Computed values

Compound, Symmetry, Functional, Result
Sc5GaN6, P2/m, PBEsol, shear modulus (Hill average) 144.0 GPa; Young's modulus (Hill average) 352.3 GPa; Poisson's ratio (Hill average) 0.223; longitudinal speed of sound in a polycrystal 9.165 km/s; transverse speed of sound in a polycrystal 5.471 km/s
B5P2AsSb2, R3m, PBEsol, shear modulus (Hill average) 112.6 GPa; Young's modulus (Hill average) 262.6 GPa; elastic constant C11 287.9 GPa; elastic constant C12 54.70 GPa; elastic constant C13 42.22 GPa